First-principles data

DFT (r2SCAN) run on Os [P63/mmc, #194], free-standing (0001) slab, 1.08 nm thick,, 5 atomic layers thick, top surface covered by an ordered hydrogen overlayer at 7.7 atoms nm⁻², T = 300 K, current ∥ [11-20] (remark: not checked against measurements) finished: ballistic conductance per unit width for a Fermi level shift of -0.2 eV = 16.2 G₀/nm, ballistic conductance per unit width for a Fermi level shift of -0.1 eV = 18.0 G₀/nm, ballistic conductance per unit width for a Fermi level shift of +0.1 eV = 18.1 G₀/nm, ballistic conductance per unit width for a Fermi level shift of +0.2 eV = 18.3 G₀/nm